When a vacancy of Ni in amorphous Ni50Zr50 (mean over sites) is calculated with RPBE on r2SCAN geometries (remark: not checked against measurements; a learned potential made the glass; only 2 sites gave a value; sites were chosen for an easy hop of the host's atom), the activation barrier for an adjacent Ni atom to fill the vacancy is 0.40 eV.